Computed values

crystal & symmetry & theory & crystallographic density D$_x$ [g/cm^3] & average nearest-neighbor distance [Å] & cell length a [Å] & b [Å] & c lattice constant [Å] & average of the 6 shortest interatomic distances from the Al site [Å] \\
\hline
CuAlSnSe$_4$ & #74 & DFT-r2SCAN & 5.582 & 2.488 & 7.559 & 7.682 & 10.76 & 2.586 \\